| Formula | Space group | Case | Method | Remark | ΔE_sub [eV] |
|---|---|---|---|---|---|
| MnCo2Ge | Fm-3m | Ag substituting for Ge, 1 in 8 | SevenNet-l3i5 (machine-learned potential) | - | 2.0 |
| tetragonal hafnium nickel silicide Hf4NiSi | #97 | Au incorporated on the Ni sublattice, 1 in 4 | hybrid DFT (HSE06) | doubtful: it includes the strain energy of another functional's geometry | 0.1 |
| monoclinic strontium platinum phosphide SrPt4P6 | #15 | Y incorporated on the Sr sublattice, 1 in 4 | r2SCAN+D3(BJ) | - | 0.0 |
| γ′-Co4N | - | C incorporated on the N sublattice, 1 in 8 | rMS-RPBEl | doubtful: it includes the strain energy of another functional's geometry | 0.4 |
| α-V2O5 | Pmmn | Li substituting for V, 1 in 8 | N12 | doubtful: it includes the strain energy of another functional's geometry | 5.7 |
| ZrRuI6 | P31m | Ti substituting for Zr, 1 in 6 | DFT (LDA) | doubtful: it includes the strain energy of another functional's geometry | 0.7 |
| tetragonal Ba-Mg-Zn compound Ba3Mg4Zn4 | #121 | La incorporated on the Ba sublattice, 1 in 9 | DFT-PBEsol | - | 0.1 |
| orthorhombic Li-Ir-Sn compound LiIrSn4 | #69 | Ag incorporated on the Li sublattice, 1 in 4 | SOGGA | doubtful: it includes the strain energy of another functional's geometry | 1.1 |
| 3R-CuLaO2 | - | Fe incorporated on the Cu sublattice, 1 in 8 | hybrid DFT (HSE06) | doubtful: it includes the strain energy of another functional's geometry | 0.1 |
| orthorhombic Cd6STe5 | #21 | Sb incorporated on the Te sublattice (site 1 of 3), 1 in 20 | DFT (r2SCAN) | - | 1.8 |
| tetragonal copper cadmium tin telluride Cu2CdSnTe4 | #121 | Ta incorporated on the Cd sublattice, 1 in 4 | hybrid DFT (HSE06) | doubtful: it includes the strain energy of another functional's geometry | 2.5 |
| tetragonal Ga4GeSb2Te | #121 | Bi incorporated on the Sb sublattice, 1 in 10 | PET-MAD-S 1.6+D3(BJ) (machine-learned potential) | - | 0.5 |